First-principles data

1. Sr3InO (Pm-3m): r2SCAN bulk modulus 43 GPa